First-principles data

bare θ-TaN(0001), ending in Ta, C atom (in C2H5; bonded to 2 H and C, and to 3 Ta of the surface) of reacted EtSH (split into C2H5 (on Ta), S (on Ta) and H (on Ta)), 1.12 nm⁻² coverage; r2SCAN on r2SCAN+rVV10 geometries (remark: the surface is metastable, as it has a lower form; other products may be lower); Q_Bader of C (ground state): -0.63 e; Q_Bader of C (final state, incl. core-hole charge): -1.27 e; Bader electrons gained by the adsorbate upon core-hole creation (overestimates the charge transfer): 0.68